With HISS, we obtain for YFe2C2 (space group No. 139) (using the LaFe2C2 cell parameters) a calculated electronic band gap of 0.0 eV.
With PET-OMat-S+D3(BJ) (machine-learned potential), we obtain for LiVPtHg (space group F-43m) (on the lattice of LiVPtZn) a bulk elastic modulus of 291 GPa.
Calculations on CsPF4 (space group C2) with PET-MAD-S 1.6 (machine-learned potential) yield a Voigt–Reuss–Hill shear modulus of 3.92 GPa, an E_VRH of 10.82 GPa, a polycrystalline Poisson's ratio ν (Hill average) of 0.380, a speed of sound (longitudinal, polycrystalline) of 2.514 km/s, a polycrystalline transverse sound velocity of 1.105 km/s and a θD from the mean sound velocity of 135.3 K.
Calculations on Ti2Rh4Ni2B (space group No. 139) with MACE-MPA-0 (machine-learned potential) yield a Voigt–Reuss–Hill shear modulus of 90.56 GPa, an E_VRH of 240.1 GPa, an elastic modulus C11 of 387.4 GPa, an elastic modulus C12 of 151.9 GPa, an elastic modulus C13 of 163.8 GPa and an elastic modulus C33 of 334.4 GPa.